DFT results

Co3Se2S in Cmme / DFT (r2SCAN) (remark: the magnetic order is undecided) / maximum local moment m_max 1.62 μB / net magnetization 0.00 T / magnitude of the spin polarization at the Fermi level 0.0 %